{"compound": "spinel MgIn2S4", "method": "evGW0 from r2SCAN", "smallest direct gap from eigenvalue self-consistent GW0 [eV]": 3.25}
{"compound": "MgZn4Te5", "space_group": "P3m1", "method": "evGW0 from r2SCAN", "smallest direct gap from eigenvalue self-consistent GW0 [eV]": 2.74}
{"compound": "Ag3GeO4", "space_group": "P-1", "method": "evGW0 from r2SCAN", "smallest direct gap from eigenvalue self-consistent GW0 [eV]": 1.31}
{"compound": "MgCdGe2P4", "space_group": "I-4", "method": "evGW0 from r2SCAN", "smallest direct gap from eigenvalue self-consistent GW0 [eV]": 2.36}